DFT results

1. Sr6Zr2SnO10S2 in P-1, (100) surface: r2SCAN meta-GGA surface energy 0.38 J/m²
2. CaGeO6W in Pna21, #33: r2SCAN meta-GGA volume 11.3 Å³ per atom
3. SmPdSn in Pnma: r2SCAN meta-GGA density 9.09 g/cm³, states at Fermi level 0.535 per eV per atom
4. Au2Na3PtSn3 in P-62m, #189, (21-30) slab: r2SCAN meta-GGA surface energy 0.64 J/m²
5. Ga2GePd5 in Pbam, #55: r2SCAN meta-GGA bulk modulus 147 GPa
6. C3Ni2Ti4 in P-3m1, #164: r2SCAN meta-GGA bulk modulus 192 GPa
7. Ca2NbSbO7 in Ima2: r2SCAN meta-GGA volume 12.8 Å³ per atom
8. O6PbSiTe in P312, #149: r2SCAN meta-GGA density 6.47 g/cm³, energy above competing phases 35 meV/atom, cohesive energy 4.75 eV/atom
9. IrMg in Pm-3m, #221, (110) slab: r2SCAN+rVV10 surface energy 1.94 J/m²
10. half-Heusler AsIrZr: r2SCAN meta-GGA density 10.38 g/cm³, energy above competing phases -47 meV/atom, cohesive energy 6.28 eV/atom
11. CsGa3Te4 in Pbam, #55: r2SCAN+rVV10 formation energy -0.63 eV per atom
12. C5MoScW2Zr in Pmn21, #31, isolated Cu solute atom: r2SCAN meta-GGA heat of solution of Cu 3.11 eV, heat of solution of Cu at saturation 3.11 eV, change of volume by one atom of Cu 9.6 Å³, excess of the heat at saturation over that from the element 0.00 eV
13. C2SnTa2Zr in P-3m1, #164: a learned potential, on a structure that the potential relaxed and DFT didn't volume by a learned potential, on a structure that it relaxed and DFT didn't 14.78 Å³ per atom, formation energy by a learned potential, on a structure that it relaxed and DFT didn't -0.688 eV per atom, energy above rivals by a learned potential, on a structure that it relaxed and DFT didn't 68 meV per atom
14. Os2PTb in P21/c, #14, (011) slab: r2SCAN meta-GGA surface energy 1.55 J/m²
15. ordered Ge0.5Si0.5B3 in Imma, #74, (130) slab: r2SCAN meta-GGA surface energy 2.23 J/m²
16. Lu3O12Tl3W in R3, #146: r2SCAN meta-GGA volume 13.3 Å³ per atom
17. Mg3Zn16AlO(OH)20F19 in P1, (010) surface: r2SCAN meta-GGA surface energy 0.76 J/m²
18. Ca2LaO6Sb in P21/c, #14: r2SCANh static dielectric constant 31.1
19. Ba4O12TiZr3 in P4/mmm, #123: HSE06 hybrid DFT complexity factor of the electrons in HSE06 2, electron mass in HSE06, in the lightest direction 0.50 mₑ, least vertical distance from the electrons' band to the next, near its edge, in HSE06 0.69 eV, assured complexity factor of the electrons in HSE06 2, assured density-of-states mass of the electrons in HSE06 1.18 mₑ, least vertical distance from the electrons' band to the next, near its edge, in HSE06, up to 5 eV 0.69 eV
20. SiTe2Y3 in I4/mmm, #139: r2SCAN+rVV10 density 5.47 g/cm³, cohesive energy 5.21 eV/atom, states at Fermi level 0.367 per eV per atom
21. Mg8Se14Sn3 in P2/c, #13: HSE06 hybrid DFT calculated least direct gap 1.14 eV
22. KGe3As3 in C2/m: r2SCAN+rVV10 density 4.34 g/cm³, energy above competing phases 34 meV/atom, cohesive energy 3.41 eV/atom
23. Ca2LiNZn in P4/mmm, #123, (111) slab: r2SCAN meta-GGA surface energy 0.41 J/m²
24. MoO7Te2 in Pmn21, #31: r2SCAN+rVV10 lowest optical vibration at Γ 39 cm⁻¹, highest vibration at Γ, with the longitudinal shift 945 cm⁻¹